compound; space group; theory; frequency of the strongest IR mode [cm^-1]; integrated molar absorption coefficient of the strongest IR band [km/mol]; infrared intensity sum [km/mol]; maximum polar LO phonon wavenumber [cm^-1]
CaBi₂O₅; Pbca; r2SCAN; 385; 796; 6262; 637
alpha-HfF₄; -; r2SCAN; 482; 319; 1871; 648
marcasite-type RuP₂; Pnnm; r2SCAN; 271; 1128; 2657; 426
LiRhO2; Fd-3m; r2SCAN; 473; 987; 2735; 621
ThV2O7·2H2O; P-1; r2SCAN; 742; 2980; 20410; 3707
cubic CsSrCl₃; Pm3̄m; r2SCAN+rVV10 and r2SCAN; 258; 411; 642; 290
Mn₂ZrF₈; I4̄; r2SCAN+U and HSE06; 500; 1370; 3685; 625
Ca₂TiSn₂O₈; C2/m; r2SCAN; 242; 2486; 11437; 689